Computed values

ωB97M-V/SMD//B3LYP-D4 gives the second transition state in the aqueous cleavage of the Si-H bond of SiH3-H by HF2⁻ with NH4⁺ (3 further explicit waters, etchant at 1 mol/L, its parts already together, associative path; at this point: Si-H breaks and H transfer) a Si-H Wiberg bond order (bond to the leaving group) of 0.38, an intrinsic atomic orbital partial charge on the central silicon atom of 0.89 e and an IAO charge on the leaving H of -0.25 e.